DFT results

| formula | symmetry | theory | result |
|---|---|---|---|
| NiNaCs₂Cl₆ | P3̄m1 | r²SCAN+U+rVV10 | nearest neighbours (Ni–Cl) 2.36 Å; nearest neighbours (Na–Cl) 2.67 Å; nearest neighbours (Cs–Cl) 3.53 Å |
| Y<sub>2</sub>Pt<sub>3</sub>ZnSn<sub>4</sub> intermetallic | P-4m2 | r2SCAN | nearest neighbours (Pt–Sn) 2.58 Å; nearest neighbours (Zn–Sn) 2.68 Å; nearest neighbours (Y–Sn) 3.28 Å |
| tantalum nickel selenide (Ta<sub>2</sub>NiSe<sub>6</sub>) | C2/m | r²SCAN+rVV10 | nearest neighbours (Ni–Se) 2.31 Å; nearest neighbours (Ta–Se) 2.59 Å |
| europium palladium copper phosphide (EuPdCuP<sub>2</sub>) | I-4m2 | r2SCAN | nearest neighbours (P–P) 2.27 Å; nearest neighbours (Cu–P) 2.44 Å; nearest neighbours (Pd–P) 2.44 Å; nearest neighbours (Eu–P) 3.10 Å |
| Rb4ZrS4 | P42/nmc | r²SCAN+rVV10 | nearest neighbours (Zr–S) 2.41 Å; nearest neighbours (Rb–S) 3.32 Å |
| Ta<sub>2</sub>Pt<sub>9</sub>Al intermetallic | P4/mmm | r2SCAN | nearest neighbours (Ta–Pt) 2.73 Å; nearest neighbours (Pt–Al) 2.79 Å; nearest neighbours (Pt–Pt) 2.79 Å |
| scandium molybdenum carbide (Sc<sub>3</sub>MoC<sub>4</sub>) | Immm | r2SCAN | nearest neighbours (C–C) 1.45 Å; nearest neighbours (Mo–C) 2.21 Å; nearest neighbours (Sc–C) 2.35 Å |
| La7Y5Nb4O28 | Pm | r2SCAN | nearest neighbours (Nb–O) 1.95 Å; nearest neighbours (Y–O) 2.19 Å; nearest neighbours (La–O) 2.29 Å |